First-principles data

compound & system & functional & remark & result \\
\hline
amorphous In-Ga-Zn oxide (In:Ga:Zn = 3:1:1) & O atom (bonded to 3 In; 3.78 Å from the defect) at an O vacancy holding one H (charge -1; as H on metal; the missing O was bonded to 3 In; nearest metals In at 1.8 Å, In at 2.0 Å, In at 2.5 Å, Zn at 2.6 Å and In at 3.6 Å) & r2SCAN & such values missed their lab check; a learned potential made the glass; metals trap two of the electrons, and in HSE06 such forms are almost never as stable as charge +1 & ¹⁷O NMR quadrupolar coupling parameter C_Q 4.50 MHz; electric-field-gradient (EFG) asymmetry η 0.67 \\
initially bare bixbyite In2O3(111), after adsorbing 10.1 HBr per nm² & removal of one surface atom as H2O(g), 1.78 nm² cell & r²SCAN+rVV10 & not checked against measurements; a rebuilt layer, which a real surface needn't reach; an upper bound & minimum removal energy over the sites sampled, any ligands coming from the surface 1.22 eV \\
free-standing (110) film of 10 cation layers cut from zinc blende (F-43m) AlN & indexed using lattice parameters 4.4, 4.4 and 4.4 Å, 2×2 simulation cell, 3 HF per 54 Å² added to each of the two surfaces & one-shot HSE06 on r²SCAN+rVV10 orbitals and geometries & not checked against measurements & surface formation energy (mean of both faces, relative to the crystal and free HF at 0 K) -0.40 J m⁻²; E − E(bulk P63mc wurtzite + free HF) at 0 K -15.7 meV per cation; energy of the crystal that it was cut from relative to the bulk wurtzite (P63mc) phase 51.4 meV per cation; integral adsorption energy per HF, starting from the uncovered film (negative for exothermic uptake) -3.203 eV \\
gas-phase reaction OsO3 → OsO2 + O & - & a collision-limit estimate on r²SCAN-D4//PBE0-D3(BJ) & not checked against measurements & log10 of the upper-bound first-order rate constant (s⁻¹) in the high-pressure limit at 200 °C -49.6; log10 of the upper-bound first-order rate constant (s⁻¹) in the high-pressure limit at 300 °C -37.8; log10 of the upper-bound first-order rate constant (s⁻¹) in the high-pressure limit at 400 °C -29.5 \\